When an O vacancy near the interface of HfO2/SiO2 on Si(110) (1.9 Å into the amorphous SiO2 from interface 1, the upper (110) face of Si against SiO2, at a site bonded to 2 Si) is calculated with r2SCAN (remark: one site in one model; one charge is only metastable; a nearby site is lower; a lower state of another sort isn't counted; the same calculation in HSE06 missed its lab check), the E<sub>t</sub> − E<sub>v</sub> (+1/0), Si is -0.95 eV.